Simulation summary

Q: What does r2SCAN+rVV10 give for the reaction O-SiH(NMe2)2* + H2O → O-SiH(NMe2)(OH)* + HNMe2 (co-reactant's ligand exchange; following O-H* + SiH(NMe2)3 → O-SiH(NMe2)2* + HNMe2; the grafted Si is bonded to one O of the surface) on OH-covered a-SiO2 with 4.1 OH nm⁻² (1.45 nm² cell) (remark: not checked against measurements; one patch of a glass that a learned potential made; the by-product is still bonded)?
A: The reaction energy (from the separated reactants to the adsorbed products, before desorption) is -0.53 eV and the desorption energy of the gaseous product is 0.23 eV.

Task: estimate the optB88-vdW//r2SCAN+rVV10 result for the reaction [C3H9OSi]* + Hf(NMe2)4 → NMe2* + [C3H9OSi]Hf(NMe2)3* (Hf(NMe2)4 = tetrakis(dimethylamido)hafnium) at a full inhibitor layer of methoxytrimethylsilane (bound by SiMe3(OMe) → SiC4H11O* + ½ H2; 2.5 per nm²), less one molecule per cell, on bare (0001) face of ruthenium (1.57 nm² cell) (remark: not checked against measurements).
Answer: reaction energy (from the separated reactants to the adsorbed products) -0.73 eV